formula & symmetry & functional & calculated band gap Eg [eV] \\
\hline
Ge3LiSbTe5 & R3m, rhombohedral & hybrid DFT (HSE06) & 1.02 \\